r2SCAN gives Heusler Ag2LiSn a highest mode slope of 7.3 cm-1/GPa, a highest mode Gruneisen parameter of 1.88, a least Gruneisen parameter of modes from 50 cm-1 of 1.88 and a bulk modulus of 69 GPa.
r2SCAN+U predicts that AlCoLa2O6 (space group R-3) (evaluated at temperature T = 600 K) has a frequency below which heat is carried (50%) of 171 cm-1 and a frequency below which heat is carried (90%) of 408 cm-1.
r2SCAN predicts that LaHO (space group P4/nmm) has a mean on site force constant (La) of 186 N/m, a mean on site force constant (O) of 113 N/m and a mean on site force constant (H) of 46 N/m.
r2SCAN gives AuRhS2 (space group C2/c) a rms displacement along one axis at 298 K (Au) of 0.106 Å, a rms displacement along one axis at 298 K (Rh) of 0.063 Å and a rms displacement along one axis at 298 K (S) of 0.072 Å.